Calculated properties

[rev-vdW-DF2] solid Au(CNtBu)(CF3) (CF3 has SMILES F[C-](F)F), molecular crystal in P21/c with Z = 8 in the primitive cell, ordered approximant of a disordered structure: lowest zone-center optical phonon frequency = 14 1/cm